DFT results

With DFT (r2SCAN), we obtain for substitutional Si on the P site at the P-core 30° Shockley partial in GaP in F4̄3m (Burgers vector 1/6⟨112⟩, line along ⟨110⟩, glide plane (111), core structure: glide set, with its core atoms paired along the line, one defect per 15.4 Å of line) a shortest bond length of Si at the dislocation core in the -1 charge state of 2.32 Å, a Löwdin atomic charge of Si at the dislocation core (defect charge state -1) of 0.05 e, a lowest-energy site to core center distance (q = -1) of 0.8 Å and an excess Voronoi volume, in the undecorated dislocation core, of the lowest-energy site for defect charge -1 of 1.3 %.

With DFT (r2SCAN), we obtain for Si on C's site at the C core of the 90° Shockley partial in SiC in F-43m (Burgers vector 1/6⟨112⟩, line along ⟨110⟩, glide plane (111), core structure: glide set, with the double-period reconstruction, one defect per 12.3 Å of line) a shortest bond length of Si at the dislocation core in the 0 charge state of 1.86 Å, a Löwdin atomic charge of Si at the dislocation core (defect charge state 0) of 0.21 e, a lowest-energy site to core center distance (q = 0) of 0.6 Å and an excess Voronoi volume, in the undecorated dislocation core, of the lowest-energy site for defect charge 0 of -4.4 %.

Calculations on Si on Al's site at the perfect basal screw dislocation in AlN in P63mc (Burgers vector 1/3⟨11-20⟩, line along ⟨11-20⟩, core structure: shuffle set, in the middle of a six-membered ring, one defect per 12.4 Å of line) with DFT (r2SCAN) yield a shortest bond length of Si at the dislocation core in the +1 charge state of 1.75 Å, a Löwdin atomic charge of Si at the dislocation core (defect charge state +1) of 1.45 e, a lowest-energy site to core center distance (q = +1) of 3.9 Å and an excess Voronoi volume, in the undecorated dislocation core, of the lowest-energy site for defect charge +1 of 0.2 %.

With DFT (r2SCAN), we obtain for Si substituting for P at the In core of a 30° Shockley partial in InP in F4̄3m (Burgers vector 1/6⟨112⟩, line along ⟨110⟩, glide plane (111), core structure: glide set, with its core atoms paired along the line, one defect per 16.7 Å of line) a nearest-neighbor distance of Si in bulk, q = -1 of 2.53 Å and a Löwdin atomic charge on Si in the bulk (q = -1) of -0.29 e.